transition-state theory on ωB97M-V//r2SCAN+rVV10 gives the reaction O-H* + Ru(tmm)(CO)3 → O-Ru(CO)3(tmm·H)* (Ru(tmm)(CO)3 = tricarbonyl(trimethylenemethane)ruthenium) at a full inhibitor layer of 2,2,6,6-tetramethyl-3,5-heptanedione (enol) (bound by Hthd + OH* → C11H19O2* + H2O; 1.4 per nm²), less one molecule per cell, on amorphous SiO2 with 4.1 OH/nm² (supercell area 1.45 nm², p_gas = 10 Pa) (remark: not checked against measurements; one patch of a glass that a learned potential made; the slab has a lower form; with estimated vibrations) an Arrhenius activation energy for reaction from the adsorbed state (250 °C) of 1.05 eV, a log10(k/s⁻¹) from the adsorbed state at 250 °C of 2.1, a log10 of the backward rate constant (s⁻¹) at 250 °C of 1.6 and a log₁₀ of the forward reaction rate per surface site (s⁻¹) at 250 °C, back reaction ignored of -3.9.
transition-state theory on rev-vdW-DF2//r2SCAN+rVV10 gives the reaction Hf(MeCp)2Me(OMe) → C14H19HfO* + H* (by C-H scission; Hf(MeCp)2Me(OMe) = methoxo(methyl)bis(methylcyclopentadienyl)hafnium) at a full inhibitor layer of 3-hexyne (bound by hexyne → C6H9* + ½ H2; 3.2 per nm²) on bare Ru(0001) (1.57 nm² cell, gas at 10 Pa) (remark: not checked against measurements; with estimated vibrations) an Arrhenius activation energy for reaction from the adsorbed state (250 °C) of 1.96 eV, a log10(k/s⁻¹) from the adsorbed state at 250 °C of -8.4 and a lg of the reactive collision probability at the surface at 250 °C of -22.0.